ordered Hf₀.₆Zr₀.₂Ti₀.₂Se₂, free-standing 2D crystal by HSE06 → electron affinity χ 5.06 eV